{"compound": "SrNiF₅", "space_group": "C2/c", "method": "r²SCAN+U", "mean field temperature [K]": 176, "Curie Weiss temperature [K]": -174, "magnon bandwidth [meV]": 92, "fastest magnon speed [km/s]": 55}